Q: What does DFT-r2SCAN give for VNiCuZn (space group P4mm)?
A: The rigidity modulus is 67.5 GPa, the Young's modulus of elasticity is 177 GPa, the Poisson's ratio ν is 0.31, the mass density is 8.18 g/cm^3, the modulus of hydrostatic compression is 158 GPa and the A^U is 1.9.